Simulation summary

* LuMgAlC2 (P-4m2), fixed LuCdAlC2 cell: GGA-PBE average nearest-neighbour interatomic distance 2.294 Å, average nearest-neighbor distance at the 4-coordinate Mg site 2.241 Å
* CdSnGe2O4 (I4mm), fixed MgSnGe2O4 cell: rev-vdW-DF2 average nearest-neighbour interatomic distance 2.095 Å, average nearest-neighbor distance at the 4-coordinate Cd site 2.237 Å
* Sn2PtS4Se2, two-dimensional structure, in-plane strain: -1.6%, biaxial: GGA-PBE average nearest-neighbour interatomic distance 2.493 Å, vertical height h between the lowest and highest atoms 3.062 Å, minimum first-shell coordination distance d_min of Se 2.522 Å, longest Se bond length in the first coordination shell 2.691 Å
* Ba2ZrSnO6 (P4/mmm), on the lattice of Pb2ZrSnO6: GGA-PBEsol average nearest-neighbour interatomic distance 2.213 Å, average nearest-neighbor distance at the 12-coordinate Ba site 2.905 Å